According to SevenNet-0 (machine-learned potential), CaMg2Cu4 in I4/mcm has a min. optical phonon freq. at Γ (imag. as negative) of 58.91 cm⁻¹. According to DFT-PBEsol, HfSn$_{4}$Ti$_{6}$ in #166 has a min. optical phonon freq. at Γ (imag. as negative) of 59.23 cm⁻¹. According to PET-MAD-S 1.6 (machine-learned potential), BeCdTe$_{3}$Zn in #156 has a min. optical phonon freq. at Γ (imag. as negative) of 34.26 cm⁻¹. According to DFT-PBEsol, Al$_{2}$MoTi in #44 has a min. optical phonon freq. at Γ (imag. as negative) of 147.8 cm⁻¹. According to DFT-PBEsol, Fe8Zn in I4/mmm has a min. optical phonon freq. at Γ (imag. as negative) of 107.2 cm⁻¹. At the DFT-PBEsol level, CoGaGeRu in #216 shows a min. optical phonon freq. at Γ (imag. as negative) of 186.3 cm⁻¹. At the DFT-PBEsol level, AsCSb$_{2}$Zr$_{4}$ in #164 shows a min. optical phonon freq. at Γ (imag. as negative) of 87.18 cm⁻¹. According to PET-OMat-S (machine-learned potential), TiRhCoZn in F-43m has a min. optical phonon freq. at Γ (imag. as negative) of 201.9 cm⁻¹.